First-principles data

Cs2Zr9Ru12Al5Sb2 (P3m1) by r²SCAN -> net magnetization 0.00 μB/atom
Se7S2(100) slab (C2) by r²SCAN+rVV10 -> IP 5.48 eV
Ta4MnSi2P (I4/mcm) by r²SCAN -> mass per unit volume 12.14 g cm⁻³, energy of cohesion 6.62 eV per atom, density of states at the Fermi energy 0.459 per eV per atom
CdNi3F8 (R-3) by r²SCAN+U (remark: the magnetic order is undecided) -> maximum atomic magnetic moment μ_max 1.75 Bohr magnetons, volume magnetization μ0M 0.18 T, E(lowest non-FM order) − E(FM) -9 meV per magnetic atom
PdIr2O6 (P42/mnm) by r²SCAN -> formation energy per atom -0.79 eV per atom
lanthanum aluminum silicide LaAlSi2 (P-3m1) by r²SCAN -> formation energy per atom -0.56 eV per atom
Nb3Si5As (C2) by r²SCAN+rVV10 -> net magnetization 0.00 μB/atom
Ti8Ir4PtAu3Zn2 (Cmmm) by r²SCAN -> modulus of elasticity in shear 63 GPa, elastic modulus 169 GPa